DFT results

formula; symmetry; experiment; theory; E_f [eV per atom]
BaCl2; P-62m; BaCl2 (Pnma): formation enthalpy = -860 kJ/mol (standard enthalpy, from Born-Haber cycle data); r2SCAN+rVV10; -3.03
Ra2ZnN2; I4/mmm; -; r2SCAN+rVV10; -0.50
HfS2 (hafnium disulphide); Fd-3m; -; r²SCAN; -1.79
Ti3Te4; P6_3/m; -; r2SCAN+rVV10; -0.86
ScTi2O3; P-62m; -; r²SCAN; -2.82
Ca2La3Ge3; P63/mcm; -; r²SCAN; -0.84
Tl2BrF; R-3m; -; rev-vdW-DF2; -1.28
Y4C4I3; C2/m; -; r2SCAN+rVV10; -0.95